{"compound": "hexagonal Zr2MoB6", "space_group": "P6/mmm", "method": "r²SCAN", "magnitude of e²qQ/h at the Mo site [MHz]": 1.09, "highest pure quadrupole resonance frequency of molybdenum [MHz]": 0.327, "main component Vzz of the EFG tensor at B [×10²¹ V/m²]": -0.46, "B quadrupolar asymmetry parameter ηQ": 0.15, "magnitude of e²qQ/h at the B site [MHz]": 0.455, "highest pure quadrupole resonance frequency of boron [MHz]": 0.228}
{"compound": "orthorhombic Ba2Ni2Cu", "space_group": "Immm", "method": "r²SCAN", "magnitude of e²qQ/h at the Ni site [MHz]": 14.0, "highest pure quadrupole resonance frequency of nickel [MHz]": 8.07, "main component Vzz of the EFG tensor at Cu [×10²¹ V/m²]": -5.46, "Cu quadrupolar asymmetry parameter ηQ": 0.95, "magnitude of e²qQ/h at the Cu site [MHz]": 29.1, "highest pure quadrupole resonance frequency of copper [MHz]": 16.6}
{"compound": "tetragonal Y2ScZrO", "space_group": "P4/mmm", "method": "r²SCAN", "magnitude of e²qQ/h at the O site [MHz]": 0.542, "highest pure quadrupole resonance frequency of oxygen [MHz]": 0.163}
{"compound": "monoclinic KLa(NH2)4", "space_group": "C2/c", "method": "r²SCAN", "magnitude of e²qQ/h at the La site [MHz]": 24.6, "highest pure quadrupole resonance frequency of lanthanum [MHz]": 4.97}
{"compound": "K2BrClF8", "space_group": "Immm", "method": "r²SCAN", "magnitude of e²qQ/h at the Br site [MHz]": 1173, "highest pure quadrupole resonance frequency of bromine [MHz]": 587, "main component Vzz of the EFG tensor at Cl [×10²¹ V/m²]": -77.3, "Cl quadrupolar asymmetry parameter ηQ": 0.00, "magnitude of e²qQ/h at the Cl site [MHz]": 153, "highest pure quadrupole resonance frequency of chlorine [MHz]": 76.4}
{"compound": "rhombohedral SrNiIr2Ga4", "space_group": "R-3m", "method": "r²SCAN", "magnitude of e²qQ/h at the Ni site [MHz]": 4.34, "highest pure quadrupole resonance frequency of nickel [MHz]": 2.17}
{"compound": "Ti2GaAl6", "space_group": "C2/m", "method": "r²SCAN", "magnitude of e²qQ/h at the Ga site [MHz]": 40.2, "highest pure quadrupole resonance frequency of gallium [MHz]": 20.1}
{"compound": "MgIn3Ga", "space_group": "P-1", "method": "r²SCAN", "magnitude of e²qQ/h at the Ga site [MHz]": 10.0, "highest pure quadrupole resonance frequency of gallium [MHz]": 5.16}
{"compound": "Ti3TaNi2", "space_group": "P4/mmm", "method": "r²SCAN", "magnitude of e²qQ/h at the Ni site [MHz]": 6.29, "highest pure quadrupole resonance frequency of nickel [MHz]": 3.14}
{"compound": "tetragonal Ba2LaCu2TaO8", "space_group": "P4/mmm", "method": "r²SCAN", "magnitude of e²qQ/h at the La site [MHz]": 42.2, "highest pure quadrupole resonance frequency of lanthanum [MHz]": 9.05, "main component Vzz of the EFG tensor at Cu [×10²¹ V/m²]": -9.75, "Cu quadrupolar asymmetry parameter ηQ": 0.00, "magnitude of e²qQ/h at the Cu site [MHz]": 51.9, "highest pure quadrupole resonance frequency of copper [MHz]": 25.9}
{"compound": "ZnVF6", "space_group": "P-1", "method": "r2SCAN+U", "magnitude of e²qQ/h at the V site [MHz]": 13.8, "highest pure quadrupole resonance frequency of vanadium [MHz]": 2.95}
{"compound": "triclinic K2HgMnCl6", "space_group": "P-1", "method": "r2SCAN+U+rVV10", "magnitude of e²qQ/h at the Mn site [MHz]": 3.05, "highest pure quadrupole resonance frequency of manganese [MHz]": 0.904}
{"compound": "trigonal CsPuAu2Sb2", "space_group": "P-3m1", "method": "r2SCAN+rVV10", "magnitude of e²qQ/h at the Sb site [MHz]": 338, "highest pure quadrupole resonance frequency of antimony [MHz]": 101}
{"compound": "tetragonal Pd6AlBi", "space_group": "P4/mmm", "method": "r²SCAN", "magnitude of e²qQ/h at the Bi site [MHz]": 93.6, "highest pure quadrupole resonance frequency of bismuth [MHz]": 15.6}
{"compound": "Mg2CrNb2O8", "space_group": "C2/c", "method": "r2SCAN+U", "magnitude of e²qQ/h at the Cr site [MHz]": 24.7, "highest pure quadrupole resonance frequency of chromium [MHz]": 12.3, "main component Vzz of the EFG tensor at Nb [×10²¹ V/m²]": 6.89, "Nb quadrupolar asymmetry parameter ηQ": 0.26, "magnitude of e²qQ/h at the Nb site [MHz]": 53.3, "highest pure quadrupole resonance frequency of niobium [MHz]": 8.84}
{"compound": "tetragonal Nb2CoPd", "space_group": "P4/mmm", "method": "r²SCAN", "magnitude of e²qQ/h at the Co site [MHz]": 20.7, "highest pure quadrupole resonance frequency of cobalt [MHz]": 4.44, "main component Vzz of the EFG tensor at Pd [×10²¹ V/m²]": 0.22, "Pd quadrupolar asymmetry parameter ηQ": 0.00, "magnitude of e²qQ/h at the Pd site [MHz]": 3.46, "highest pure quadrupole resonance frequency of palladium [MHz]": 1.04}